DFT results

When the initial uptake of Mo(C6H6)2 with no inhibitor on TiN(111), with a full layer of O in the places of the next N, and H on one O in three versus amorphous SiO2 with 4.1 OH per nm² (precursor at 10 Pa) is calculated with transition-state theory on optB88-vdW//r2SCAN+rVV10 (no better than guessing on published processes) (remark: r2SCAN+rVV10 missed its lab check on sticking probabilities; first steps on ideal surfaces, not a film's selectivity; one patch of a glass that a learned potential made; the limits are for a further step that takes 1 s or no time; the slab has a lower form; this approach missed its lab check on selectivity; uptake on SiO2 may be too low; uptake on oxidised TiN may be too low), the lower bound on log10 of the oxidized TiN:SiO2 uptake-rate ratio at 150 °C is -10.9, the lower bound on log10 of the oxidized TiN:SiO2 uptake-rate ratio at 250 °C is -8.9, the lower bound on log10 of the oxidized TiN:SiO2 uptake-rate ratio at 350 °C is -7.4, the upper end of the estimated range of log10 of the oxidized TiN to SiO2 uptake rate ratio at 150 °C is -7.5, the upper end of the estimated range of log10 of the oxidized TiN to SiO2 uptake rate ratio at 250 °C is -3.2 and the upper end of the estimated range of log10 of the oxidized TiN to SiO2 uptake rate ratio at 350 °C is -0.3.